Cr3Te2S2 [C2/m, monoclinic] by r²SCAN → single-crystal elastic constant C11 114 GPa, single-crystal elastic constant C12 48.5 GPa, single-crystal elastic constant C13 26.8 GPa, single-crystal elastic constant C22 121 GPa, single-crystal elastic constant C23 39.8 GPa, single-crystal elastic constant C33 104 GPa
VBiSr2O6 [Cmc2_1, orthorhombic] by r²SCAN → single-crystal elastic constant C44 28.9 GPa, single-crystal elastic constant C55 26.6 GPa, single-crystal elastic constant C66 12.4 GPa
Sr2Pt4AgSi3 [P-4m2] by r²SCAN → single-crystal elastic constant C11 155 GPa, single-crystal elastic constant C12 92.2 GPa, single-crystal elastic constant C13 115 GPa, single-crystal elastic constant C33 161 GPa, single-crystal elastic constant C44 32.3 GPa, single-crystal elastic constant C66 14.1 GPa
Nb2Ca2O7 [P-1, triclinic] by r²SCAN → single-crystal elastic constant C45 -6.6 GPa, single-crystal elastic constant C46 -3.3 GPa, single-crystal elastic constant C56 1.2 GPa